{"compound": "Li8AgBi3", "space_group": "P6_3/mcm, no. 193", "method": "r2SCAN+rVV10", "shear modulus [GPa]": 21.9, "Young's modulus [GPa]": 53}
{"compound": "ZnAl2Se4", "space_group": "P-42c, no. 112", "method": "DFT (r2SCAN)", "shear modulus [GPa]": 9, "Young's modulus [GPa]": 22}